Simulation summary

Task: estimate the RPBE on rescaled r2SCAN geometries result for Br trapped at a vacancy of Si in CoSi (P213) (Br next to 7 Co and 6 Si) (remark: not checked against measurements; the small cell strains the interstitial, raising its energy).
Answer: ZPE-uncorrected E_bind(Br_i–vacancy) with attraction taken as positive 7.40 eV and Br–vacancy binding energy (relative to interstitial Br, positive for attraction, with r2SCAN ZPE correction) 7.41 eV

Q: What does PBEsol on rescaled r2SCAN geometries give for Br bound to the N vacancy in tetragonal Ti2N (dititanium nitride) (P42/mnm) (Br adjacent to 6 Ti) (remark: not checked against measurements)?
A: The ZPE-uncorrected E_bind(Br_i–vacancy) with attraction taken as positive is 1.96 eV and the Br–vacancy binding energy (relative to interstitial Br, positive for attraction, with r2SCAN ZPE correction) is 1.96 eV.

Q: What does r2SCAN+rVV10 on rescaled r2SCAN geometries give for Br bound to a monovacancy in cubic Pd (palladium) (Fm-3m) (Br adjacent to 12 Pd) (remark: not checked against measurements; run without spin, though r2SCAN would give the crystal moments; the small cell strains the interstitial, raising its energy)?
A: The ZPE-uncorrected E_bind(Br_i–vacancy) with attraction taken as positive is 4.25 eV and the Br–vacancy binding energy (relative to interstitial Br, positive for attraction, with r2SCAN ZPE correction) is 4.28 eV.

Task: estimate the PBEsol on rescaled r2SCAN geometries result for Br trapped at a vacancy of Ta in TaN (P-62m) (the lowest of the inequivalent Ta sites, Br next to 6 N and 1 Ta) (remark: not checked against measurements; the small cell strains the interstitial, raising its energy; includes the vacancy's move to another kind of site).
Answer: ZPE-uncorrected E_bind(Br_i–vacancy) with attraction taken as positive 5.27 eV and Br–vacancy binding energy (relative to interstitial Br, positive for attraction, with r2SCAN ZPE correction) 5.29 eV